We ran r²SCAN on HSE06 geometries on the yttrium–vacancy complex (Y$_{Zr}$–V$_{O}$) in ordered Hf$_{0.5}$Zr$_{0.5}$O$_2$ (Pc) (polar orthorhombic phase, Hf and Zr in alternate (001) planes, charge +2, spin 1/2, on the O site with 1 Hf and 2 Zr at a mean 2.11 Å, about C1 symmetry, nucleus: Hf with 7 O at 2.07 to 2.24 Å, 2.11 Å from the atom with the most spin) and found that its net spin on the atom (in its Voronoi cell) is -0.007 electrons.